Calculations on Mg3CuZn2O6 (Cm) with DFT-PBEsol yield an average Cu-site bond length (4 nearest neighbors) of 1.978 Å. With DFT-PBEsol, we obtain for CdMg2CuO4 (Pm) an average Cu-site bond length (4 nearest neighbors) of 2.002 Å. Calculations on CdCu₅O₆ (Cm, monoclinic) with DFT-PBEsol yield an average Cu-site bond length (4 nearest neighbors) of 1.941 Å. Calculations on CuZn₅O₆ (Cm, monoclinic) with DFT-PBE yield an average Cu-site bond length (4 nearest neighbors) of 1.999 Å. Calculations on MgCuZn₂O₄ (Pm, monoclinic) with DFT-PBEsol yield an average Cu-site bond length (4 nearest neighbors) of 1.971 Å.